{"compound": "BaErFO2", "space_group": "Pnma", "method": "r2SCAN meta-GGA", "ρ [g/cm³]": 7.11}
{"compound": "Ge3W5", "space_group": "I4/mcm", "method": "r2SCAN meta-GGA", "ρ [g/cm³]": 15.62, "decomposition energy (negative if stable) [meV/atom]": 225, "cohesive energy (E_coh) [eV atom⁻¹]": 6.21, "Fermi-level density of states [per eV per atom]": 0.50}